DFT results

compound; symmetry; case; theory; computed smallest direct gap [eV]
antifluorite Be2C; -; -; PW91; 4.182
ordered Ga0.625Al0.375N; P3m1, No. 156; -0.5% uniaxial strain along [1-100]; GGA-PBEsol; 2.414